DFT results

MgPbGe2N4 [Cm]; GGA-PBEsol; volume per atom: 13.8 Å3/atom
Ag2Au [#164]; GGA-PBEsol; lattice constant a: 2.877 Å; c: 7.007 Å; density ρ: 13.64 g/cm³; average nearest-neighbor distance: 2.855 Å
LaLuO2S [#156]; SevenNet-l3i5 (machine-learned potential); elastic constant C44: 13.22 GPa; Hill-averaged Poisson ratio: 0.315; isotropic aggregate V_P: 3.455 km s⁻¹; transverse sound velocity v_t of the polycrystalline aggregate: 1.797 km s⁻¹; θ_D from elastic constants: 215.1 K
RuNb2WC4 [Pmm2]; PW91; density of states within about 0.2 eV of the Fermi energy: 0.412 states/eV per atom
Co3Fe2Pt2 [#139], +1.5% (100) biaxial strain; MACE-MPA-0 (machine-learned potential); ΔE vs. the undeformed cell: 6.887 meV/atom; ⟨σ_∥⟩ (tension positive): 5.636 GPa
ordered TiSi0.5Ge0.5 [#47], -1.2% (100) biaxial strain; GGA-PBE; density of states within about 0.2 eV of the Fermi energy: 0.601 states/eV per atom; ΔE vs. the undeformed cell: 2.595 meV/atom; ⟨σ_∥⟩ (tension positive): -2.293 GPa
NbW3Se8 [Imm2], at 2 GPa; PBE+D3(BJ); longest Se–neighbour distance in the first coordination sphere: 2.571 Å; volumetric change: -3.390 %
Al5InN6 [#157], -3% (0001) biaxial strain; PET-OMAD-S (machine-learned potential) (remark: without LO-TO splitting); highest optical phonon frequency at Γ: 794 cm-1
ordered CdSe0.25Te0.75 [#8], +2.4% (100) biaxial strain; r²SCAN; electron band mass: 0.09 m₀
PdSi2Ti [#26], -1% (010) biaxial strain; PET-MAD-S 1.6 (machine-learned potential); ΔE vs. the undeformed cell: 1.164 meV/atom; ⟨σ_∥⟩ (tension positive): -1.359 GPa
In3AlN4 [P3m1], on the lattice of Ga3AlN4; GW (G₀W₀@PBE); computed minimum direct band gap: 1.567 eV
Bi2Sb4SeTe8 [#8]; r²SCAN+rVV10; m_h* (harmonic average over directions): 0.154 m₀